KAg3Se2 (P-3m1) by PBEsol (remark: without LO-TO splitting) -> highest phonon wavenumber at q = 0 (without LO–TO splitting) 272 1/cm
Nb2Co (I4/mcm), +3% biaxial strain in the (110) plane by r2SCAN -> volume 16 Å³/atom
In3Ga2As5 (R3m), -1.5% biaxial strain in the (0001) plane by SevenNet-l3i5 (machine-learned potential) -> softest optical mode frequency at q = 0 (negative if unstable) 33.46 1/cm
Li3Nb2BiO9 (P-3m1, trigonal) by optB88-vdW -> formation energy -2.2 eV/atom
BaAl3Si (I4mm, tetragonal) by r2SCAN (remark: doubtful: two programs disagree under PBEsol) -> mean nearest-neighbour distance 2.807 Å
Cu2CdSnS2Se2 (C2, monoclinic) by PET-OMAD-S (machine-learned potential) (remark: without LO-TO splitting) -> highest phonon wavenumber at q = 0 (without LO–TO splitting) 316 1/cm
CsTlTiCl5Br (Imm2, orthorhombic) by PBEsol (remark: without LO-TO splitting) -> highest phonon wavenumber at q = 0 (without LO–TO splitting) 328 1/cm
ZrAuZn2 (Fm-3m), on the lattice of TiAuZn2 by SCAN+rVV10 -> average DOS within approximately ±0.2 eV of the Fermi level 0.431 states/eV per atom, mean Fermi velocity ⟨vF⟩ 5.006 10⁵ m/s
Mg2Cd3SSe4 (Imm2, orthorhombic) by vdW-DF2 -> hole conductivity effective mass (directional harmonic mean) 0.747 m0
BaInGaTe4 (P-42m, tetragonal) by r2SCAN -> softest optical mode frequency at q = 0 (negative if unstable) 31.80 1/cm
AlB2PAs2 (Imm2, orthorhombic), +3.6% uniaxial strain along [010], other dimensions held by r2SCAN -> softest optical mode frequency at q = 0 (negative if unstable) 160.3 1/cm
Zr2SnSe3Te3 (P3m1, trigonal) by r2SCAN+rVV10 (remark: doubtful) -> average DOS within approximately ±0.2 eV of the Fermi level 0.178 states/eV per atom
Sr2AuSb (P4/mmm, tetragonal) by MN12-SX -> calculated energy band gap 0.0 eV
MgCd2ZnTe4 (Pmm2, orthorhombic) by PBEsol (remark: doubtful) -> εs 11
HfNb5Pd2 (Immm) by WC -> average DOS within approximately ±0.2 eV of the Fermi level 1.053 states/eV per atom
CoRu7 (Fm-3m, cubic) by PET-OMat-S (machine-learned potential) -> softest optical mode frequency at q = 0 (negative if unstable) 95.27 1/cm
LuIn2Ga2N5 (Imm2, orthorhombic) by PBEsol (remark: doubtful: two programs disagree under PBEsol) -> ⟨ε∞⟩ 7.600, long-wavelength index of refraction (isotropic average) 2.757
InGa2P2Sb (Imm2, orthorhombic), -2.25% uniaxial strain along [010] by TASK -> calculated energy band gap 1.1 eV
SrHg2In2 (I4/mmm, tetragonal) by PBEsol+D3(BJ) (remark: doubtful: it includes the strain energy of another functional's geometry) -> formation energy -0.4 eV/atom
Hg5Se4Te (R3m) by PET-OMAD-S (machine-learned potential) -> G_VRH 12.25 GPa, aggregate Young's modulus Y (VRH) 33.80 GPa, elastic tensor component C11 67.55 GPa, elastic tensor component C12 37.84 GPa, elastic tensor component C13 33.68 GPa, elastic tensor component C33 75.51 GPa
Os4Al3Si (P4/mmm, tetragonal) by PBEsol (remark: without LO-TO splitting) -> highest phonon wavenumber at q = 0 (without LO–TO splitting) 385 1/cm
Ti2Se (P63/mmc, hexagonal) by r2SCAN -> density 5.513 g/cc, mean nearest-neighbour distance 2.592 Å, length of lattice vector a 3.284 Å, c-axis length 11.27 Å, mean Ti-site bond distance (CN = 3) 2.592 Å
AlIn3AsSb3 (Pmm2) by HISS+SOC -> volume 31 Å³/atom
LiZn2AlO4 (I-42m, tetragonal) by rMS-RPBEl -> volume 11 Å³/atom